Simulation summary

TiCo2Bi (Fm-3m)
functional: DFT (LDA)
mass density: 11.22 g/cm^3
nearest-neighbor distance averaged over all atoms: 2.621 angstrom
unit-cell edge length a: 6.053 angstrom
⟨d⟩ from the Bi site to its 8 NNs: 2.621 angstrom